Calculated properties

Compound  Space group  System  Method  Mean atomic volume [A^3/atom]
CdZnSc4O8  F-43m  -  SevenNet-0 (machine-learned potential)  12.9
ordered W0.5Mo0.5O3  P4cc  (100) in-plane biaxial strain of -1%  DFT-PBEsol  13.2